r2SCAN+rVV10 with HSE06 band edges run on Ge4SeS3 (space group P-1, #2), interstitial P, ordered alloy (remark: a lower state may be missing) finished: 0–0 transition energy for electron capture starting from charge state +1 = 1.34 eV, relaxation energy for electron capture in charge state +1 = 1.09 eV
DFT-PBEsol run on hydroxylated (101) face of α-cristobalite SiO2 with 4.9 OH nm⁻² present as single silanols, band of the bend of OH bonded to Hf (mixed with the torsion of OH bonded to Si; one mode per cell) at the reacting site after the step O-HfCl2(OH)* + H2O → O-HfCl(OH)2* + HCl (earlier: HfCl4 binds at O-H and loses Cl as HCl, then H2O replaces the grafted group's Cl with OH, releasing HCl), in-plane cell area of 1.6 nm² (remark: such values missed their lab check in r2SCAN+rVV10; the product may have lower forms; less sure, as it couples to atoms that were held) finished: harmonic frequency ω = 647 cm⁻¹